tetragonal FePd2Au (space group I4/mmm, #139) by DFT-r2SCAN (remark: the crystal is unstable) -> exothermicity of reaction with solid S 0.94 eV per S atom